DFT results

- Pm-3m SrTiO3(110) on R3c BiAlO3(11-20): r2SCAN+rVV10 shortest distance across 1.90 Å
- TaIr$_{3}$ (111)/Nb$_{2}$O$_{5}$ (100) stack: r2SCAN+rVV10 shortest distance across 1.95 Å, interface dipole -0.238 eV
- RuAl (110)/AlN (11$\bar{2}$0) stack, coincidence cell 2: r2SCAN+rVV10 shortest distance across 1.92 Å, interface dipole 0.550 eV
- RuO$_{2}$ (100)/ZnSb$_{2}$O$_{6}$ (100) stack: r2SCAN+rVV10 shortest distance across 1.99 Å, interface dipole -1.25 eV